Calculated properties

Compound & Symmetry & Method & ΔE_f [eV atom⁻¹] \\
\hline
tetragonal LaMnPdSi2 & I-4m2 & DFT-r2SCAN & -0.8 \\